Simulation summary

ordered Sn0.75Ge0.25Te0.625Se0.375 (space group Immm)
functional: r²SCAN
crystal density: 6.192 g/cm3
average distance from each atom to its closest neighbor: 2.999 Å
length of lattice vector a: 6.157 Å
b lattice parameter: 6.158 Å
lattice constant c: 24.51 Å
mean Te–neighbor distance (6 nearest neighbors): 3.092 Å

Zn3Cd3SnGe5As12 (space group P1)
functional: GGA-PBEsol
E_mix (ref. ZnCdGe2As4 and ZnCdSn2As4, both P1): 2.211 meV per atom

CdHg2Se3 (space group Cc)
functional: optPBE-vdW
G_H: 11.84 GPa
Hill Young's modulus E_H: 32.48 GPa
ν_H: 0.372

Zn2In2S5 (space group R3m), point defect Cd_Zn (site 1 of 2), 1 out of 8
functional: PET-OMat-S+D3(BJ) (machine-learned potential)
substitution energy: 0.39 eV

TiNbAl2 (space group P4/mmm), neutral point defect V_Nb, relative to the pure elements, supercell of 32 atoms
functional: GGA-PBEsol
formation energy: 1.68 eV

YScCSe (11-20) surface (space group P63mc), film thickness 9.0 Å
functional: r²SCAN
ionization energy: 4.09 eV

CsLiCd3O4 (0 1 0) surface (space group Cm), film thickness 7.5 Å
functional: PBEsol+D3(BJ)
remark: doubtful: it includes the strain energy of another functional's geometry
surface energy: 1.03 J/m^2

IrPt2B2 (space group C2/m)
functional: PET-OMat-S (machine-learned potential)
lowest zone-centre optic mode frequency (negative when imaginary): 25.54 cm^-1

Zr2VSe6 (space group R-3)
functional: r2SCAN+rVV10
DOS within ~0.4 eV of E_F: 0.459 states/eV per atom
spin polarization P close to the Fermi level: 72.76 %
largest on-site spin moment: 1.516 μ_B

Ba2Ir2BGe2 (space group C2/m), (010) surface, 4.3 Å film
functional: r²SCAN
surface energy: 1.06 J/m^2

YNiCuSi2 (1 0 0) surface (space group I-4m2), film thickness 9.8 Å
functional: r²SCAN
DOS within ~0.2 eV of E_F: 0.552 states/eV per atom

Sr2MgIr4Ge3 (space group P-4m2), neutral point defect C_i, 30 atoms/cell
functional: r²SCAN
DOS within ~0.4 eV of E_F: 0.370 states/eV per atom

Sc4As3Se (space group Cmmm), neutral point defect V_As (site 1 of 2), 32 atoms/cell
functional: HSE12
DOS within ~0.4 eV of E_F: 0.245 states/eV per atom

ZrTa2Ir9 (space group P4/mmm), neutral point defect V_Ir (site 4 of 4), relative to the pure elements, supercell of 24 atoms
functional: AM05
remark: doubtful: it includes the strain energy of another functional's geometry
formation energy: 3.40 eV

Pd4Au5 (1 0 0) surface (space group I4/mmm), film thickness 8.5 Å
functional: DFT-LDA
DOS within ~0.2 eV of E_F: 0.952 states/eV per atom

Cs3CoCl5 (space group I4/mcm)
functional: r²SCAN
length of lattice vector a: 9.252 Å
lattice constant c: 14.53 Å
experiment: a = 9.219, c = 14.554 Å (tetragonal)